Crystal  Symmetry  System  Functional  Remark  Result
(10-10)-oriented AlN whose outermost Al atoms each carry one NH2 and whose outermost N atoms each carry one H  -  N atom (in C2H8AlN2; bonded to 2 H and N; accepting an H bond from N) of the adsorbed product of the step N-AlEt2* + N2H4 → N-AlEt(NHNH2)* + C2H6 (earlier: AlEt3 monomer binds at N-H and loses Et as C2H6), adsorbed at an areal density of 1.08/nm²  r2SCAN ΔSCF on r2SCAN+rVV10 geometries  its lab check passed, but had no case like this; the product may have lower forms  N 1s core ionization energy (relative to the vacuum level of the surface with no adsorbate, calibrated using one experimental peak) 404.06 eV; N 1s CLS relative to the substrate component 3.20 eV; ΔBE_initial(N 1s) vs. substrate peak 1.60 eV; ΔBE_final(N 1s) vs. substrate peak 1.60 eV
MgO  Fm-3m  B on Mg's site next to F on O's site, charge 0, atom: O with 1 B at 1.46 Å and 5 Mg at 2.06 to 2.33 Å, 1.5 Å from the defect  r2SCAN ΔSCF  such values missed their lab check  O 1s XPS chemical shift relative to the defect-free host 1.20 eV; O 1s BE shift due to initial-state effects, relative to the perfect lattice 1.34 eV; ΔEB(O 1s) due to final-state effects (vs. the pristine host) -0.14 eV
Ge(001)-2x1:Cl  -  reaction GeCl2(g) + Cl* → GeCl3* (insertion in a surface bond) at a surface Ge atom, lateral cell area of 2.56 nm²  RPBE//r2SCAN+rVV10  not checked against measurements  Ea (relative to the adsorbed state) 0.97 eV; ΔE‡ measured from the infinitely separated reactants 1.13 eV; activation energy for the back reaction 0.62 eV; energetic span of the reaction path (largest rise from any state to a later one) 1.13 eV
a-HfO2  -  one triplet O2 molecule  transition-state theory on r2SCAN+rVV10  not checked against measurements; a learned potential made the glass; the search can miss sites where the gas takes an electron or reacts; for the intact gas, which may also react with the glass; may be too low, as a cell with no path isn't counted; uncertain by an order of magnitude or more; a real film may be far more permeable; in some cells the gas only turns or shifts at the saddle, or the gas is partly an ion, which semilocal DFT favours, or some of the gas's spin passes to the glass, or a lower path may be missing, or the top is approximate, as no saddle converged  log10 of the permeability coefficient in mol/(m·s·Pa) at infinite dilution and 25 °C, median over 4 simulation cells -75.3; log10 of the permeability coefficient in mol/(m·s·Pa) at infinite dilution and 200 °C, median over 4 simulation cells -53.3; log10 of the permeability coefficient in mol/(m·s·Pa) at infinite dilution and 400 °C, median over 4 simulation cells -42.1
a-TiO2  -  reaction Ti-O + HCl → Ti-Cl + H-O of one molecule with one Ti-O bond, minimum from a search over such bonds  r2SCAN on r2SCAN+rVV10 geometries  barely checked against measurements; a learned potential made the glass; probably about 0.2 eV too low, to judge by coupled cluster on molecules; the search is unsure in glasses with a metal; the molecule may have easier ways to react; the attacked bond doesn't fully break  transition-state energy relative to the gas-phase molecule and pristine glass 0.69 eV
fourth transition state in the aqueous cleavage of the Ge-O bond of Ge(OH)-OGeOH (a cluster model of GeO) by acid hydrolysis with H3O⁺  -  3 further explicit waters, etchant at 1 mol/L, associative path; at this point: Ge-O breaks  B3LYP-D4/C-PCM  -  r(Ge–O_leaving) 2.688 Å; imaginary frequency magnitude 54 cm^-1
the second intermediate in the aqueous cleavage of the Si-N bond of SiF3-NHSiH3 (a cluster model of silicon nitride) by H3PO4  -  no further explicit waters, etchant at 1 mol/L, associative path; at this point: adduct  ωB97M-V/SMD//B3LYP-D4  -  Wiberg bond order (WBO) of the silicon–nitrogen bond to the leaving group 0.47; q_IAO(central Si) 2.03 e; IAO charge on the leaving N -0.95 e; WBI of the newly formed Si–O bond 0.62
amorphous oxide of Ga and Zn in the atomic ratio 2:1  -  O atom (bonded to 3 Ga; 2.60 Å from the defect) at interstitial H (charge -1; as H on metal; nearest metals Ga at 1.6 Å, Ga at 2.5 Å, Zn at 2.6 Å, Ga at 2.9 Å and Ga at 3.1 Å)  HSE06 on r2SCAN geometries  such values missed their lab check; a learned potential made the glass; usually not the lowest form at this charge  C_Q (e²qQ/h) of ¹⁷O 4.73 MHz